Calculated properties

r2SCAN+U run on Mn2Si(P2O7)2 (C2/c) finished: AFM–PM transition temperature TN = 0.97 K
DFT (r2SCAN) run on Y-Nb-Co compound Y2NbCo2 (Immm) (remark: With all its spins parallel, the crystal lies 10 meV per spin above this order in r2SCAN, which is far less than in the model. So its spins don't follow the model, and none of these values can be relied on) finished: AFM–PM transition temperature TN = 140 K, T_MFA = 287 K, θCW = 75 K
DFT (r2SCAN) run on calcium iron cobalt silicide CaFeCoSi2 (I-4m2) finished: AFM–PM transition temperature TN = 107 K, T_MFA = 160 K, θCW = 81 K, magnon bandwidth = 125 meV, maximum magnon velocity = 29 km/s, slowest spin-wave velocity vsw = 19 km/s
DFT (r2SCAN) run on Ti-Nb-Zn compound TiNbZn (Fmm2) finished: AFM–PM transition temperature TN = 131 K, maximum magnon velocity = 13 km/s
DFT (r2SCAN) run on 9R-BaMnO3 (R-3m) finished: AFM–PM transition temperature TN = 187 K, T_MFA = 345 K, θCW = -357 K, magnon bandwidth = 69 meV, maximum magnon velocity = 19 km/s, slowest spin-wave velocity vsw = 13 km/s; vs measured: Néel temperature = 350 K (9H, approximate)
DFT (r2SCAN) run on Co2VS3 (P21/m) finished: AFM–PM transition temperature TN = 253 K, θCW = -410 K, maximum magnon velocity = 15 km/s, slowest spin-wave velocity vsw = 6.5 km/s
DFT (r2SCAN) run on copper cobalt sulfide Cu3CoS4 (P-43m) finished: AFM–PM transition temperature TN = 64 K, T_MFA = 106 K, θCW = 54 K, maximum magnon velocity = 20 km/s, slowest spin-wave velocity vsw = 15 km/s
DFT (r2SCAN) run on iron trialuminide (Cmcm) (remark: The state that began with all its spins parallel has lost its moments, and lies 17 meV per spin above this order in r2SCAN, which is far less than parallel spins do in the model. So its spins don't follow the model, and none of these values can be relied on) finished: AFM–PM transition temperature TN = 209 K, T_MFA = 302 K, maximum magnon velocity = 170 km/s